Calculated properties

| Formula | Symmetry | System | Method | Remark | Result |
|---|---|---|---|---|---|
| intermetallic Pd7In | #139 | under uniaxial strain of -4.5% in the [001] direction, other dimensions fixed | GFN1-xTB (tight binding) | - | energy relative to the unstrained cell 16.67 meV/atom; uniaxial stress, positive in tension -7.928 GPa |
| Bi2TeO6 | #64 | (100) in-plane biaxial strain of -3%, no out-of-plane cell relaxation | MACE-MPA-0+D3(BJ) (machine-learned potential) | - | energy relative to the unstrained cell 23.98 meV/atom; mean in-plane stress, positive in tension -10.02 GPa |
| Rh5Cu2 | Immm | +2.4% uniaxial strain along [001], other dimensions held | PET-OMAD-S (machine-learned potential) | - | energy relative to the unstrained cell 8.985 meV/atom; uniaxial stress, positive in tension 8.755 GPa |
| InBPSb | #156 | -3.6% axial strain in the [1-100] direction | GGA-PBEsol | - | energy relative to the unstrained cell 11.27 meV/atom; uniaxial stress, positive in tension -4.532 GPa |
| intermetallic Fe4CoNi3 | #99 | ε_biax = +1% in the (100) plane | MACE-MPA-0 (machine-learned potential) | - | energy relative to the unstrained cell 2.647 meV/atom; mean in-plane stress, positive in tension 3.650 GPa |
| Bi2InO4F | #12 | ε_biax = +1.6% in the (001) plane | PBEsol+D3(BJ) | - | energy relative to the unstrained cell 4.404 meV/atom; mean in-plane stress, positive in tension 3.143 GPa |
| Pd4Si (palladium silicide) | #129 | [100], [001] shear strain component = +3.6% | PET-MAD-S 1.6 (machine-learned potential) | - | energy relative to the unstrained cell 3.005 meV/atom; shear stress 1.776 GPa |
| CsSrH3 (cesium strontium hydride) | #221 | +2% axial strain in the [001] direction | r2SCAN meta-GGA | - | energy relative to the unstrained cell 0.874 meV/atom; uniaxial stress, positive in tension 0.829 GPa |
| ordered InSb0.5As0.5 | #115 | -0.5% axial strain in the [110] direction | SevenNet-l3i5+D3(BJ) (machine-learned potential) | - | energy relative to the unstrained cell 0.079 meV/atom; uniaxial stress, positive in tension -0.158 GPa |
| Ni6CuGe | P-6m2 | +3% uniaxial strain along [1-100] | MACE-MPA-0 (machine-learned potential) | - | energy relative to the unstrained cell 5.488 meV/atom; uniaxial stress, positive in tension 5.235 GPa |
| intermetallic Ta2Mo5 | #166 | ε_biax = -2% in the (10-10) plane | EAM (force field) | - | energy relative to the unstrained cell 16.46 meV/atom; mean in-plane stress, positive in tension -8.243 GPa |
| Cu2HgSnSe2S2 | #42 | (001) in-plane biaxial strain of +1.6%, no out-of-plane cell relaxation | GGA-PBEsol | - | energy relative to the unstrained cell 4.677 meV/atom; mean in-plane stress, positive in tension 2.155 GPa |
| As2O3 | R3m | -3% uniaxial strain along [1-100], other dimensions held | PET-OMat-S+D3(BJ) (machine-learned potential) | - | energy relative to the unstrained cell 7.215 meV/atom; uniaxial stress, positive in tension -4.355 GPa |
| Ag2Zn2AlGaSe6 | P1 | -1.5% uniaxial strain along [010] | MACE-MPA-0 (machine-learned potential) | - | energy relative to the unstrained cell 0.917 meV/atom; uniaxial stress, positive in tension -0.775 GPa |
| Pt2Al3 | P-3m1 | -2.4% uniaxial strain along [0001] | GGA-PBEsol | doubtful | energy relative to the unstrained cell 8.166 meV/atom |
| BaSrAgCuO4 | Pmmm | +3.6% shear strain between [100] and [001] | PET-MAD-S 1.6 (machine-learned potential) | - | energy relative to the unstrained cell 2.239 meV/atom; shear stress 1.360 GPa |
| intermetallic TaWCo6 | #25 | ε_biax = +2% in the (001) plane | PET-OMat-S (machine-learned potential) | - | energy relative to the unstrained cell 12.15 meV/atom; mean in-plane stress, positive in tension 7.966 GPa |
| BaCrO4 | I41/a | -1.5% uniaxial strain along [100] | GGA-PBEsol | - | energy relative to the unstrained cell 0.375 meV/atom; uniaxial stress, positive in tension -0.401 GPa |
| intermetallic PdPt4Ni3 | #139 | ε_biax = +1% in the (110) plane | r2SCAN meta-GGA | doubtful | energy relative to the unstrained cell 3.391 meV/atom; mean in-plane stress, positive in tension 3.869 GPa |
| body-centered cubic Mo | - | +2.4% axial strain in the [001] direction | AM05 | doubtful | energy relative to the unstrained cell 11.30 meV/atom |
| ordered In0.8Ga0.2Sb0.4As0.6 | #8 | (100) in-plane biaxial strain of +1%, no out-of-plane cell relaxation | GAM | - | energy relative to the unstrained cell 1.647 meV/atom; mean in-plane stress, positive in tension 0.872 GPa |
| ordered Zn0.4Cd0.6Se0.1S0.1Te0.8 | #1 | ε_biax = +1% in the (001) plane | Stillinger-Weber (force field) | - | energy relative to the unstrained cell 1.520 meV/atom; mean in-plane stress, positive in tension 0.810 GPa |
| Ag5Te2Se | C2/c | -2.4% biaxial strain in the (001) plane | GGA-PBEsol | - | energy relative to the unstrained cell 6.496 meV/atom; mean in-plane stress, positive in tension -1.768 GPa |
| intermetallic NbPtCu4 | #216 | ε_biax = +3.6% in the (001) plane | PET-MAD-S 1.6 (machine-learned potential) | - | energy relative to the unstrained cell 30.31 meV/atom; mean in-plane stress, positive in tension 10.21 GPa |
| Y3TaO7 (yttrium tantalum oxide) | #63 | [001], [100] shear strain component = +6.75% | PET-OMAD-S (machine-learned potential) | - | energy relative to the unstrained cell 17.43 meV/atom; shear stress 6.417 GPa |
| intermetallic Nb2V3Mo | #166 | ε_biax = -1% in the (0001) plane | mBEEF | - | energy relative to the unstrained cell 2.685 meV/atom; mean in-plane stress, positive in tension -3.087 GPa |
| Ag2Mo2O7 | P-1 | +2% biaxial strain in the (100) plane, other dimensions held | GGA-PBEsol | - | energy relative to the unstrained cell 5.058 meV/atom; mean in-plane stress, positive in tension 2.874 GPa |
| ordered GaP0.5As0.25Sb0.25 | #156 | ε_biax = -1.5% in the (0001) plane | N12 | - | energy relative to the unstrained cell 5.981 meV/atom; mean in-plane stress, positive in tension -2.641 GPa |
| intermetallic Mg3TiRh4 | #123 | +3.6% axial strain in the [001] direction | r2SCAN-L | doubtful | energy relative to the unstrained cell 6.329 meV/atom |
| cubic antiperovskite Ca3SnO | - | +1.5% axial strain in the [111] direction | r2SCAN meta-GGA | - | energy relative to the unstrained cell 1.820 meV/atom; uniaxial stress, positive in tension 1.856 GPa |
| Ga3AlP2As2 | Fmm2 | +0.5% biaxial strain in the (100) plane | GFN1-xTB (tight binding) | - | energy relative to the unstrained cell 0.450 meV/atom; mean in-plane stress, positive in tension 0.640 GPa |
| Cs2PdS2 (cesium palladium sulfide) | #36 | ε_biax = -1.2% in the (100) plane | GGA-PBEsol | - | energy relative to the unstrained cell 1.806 meV/atom; mean in-plane stress, positive in tension -0.837 GPa |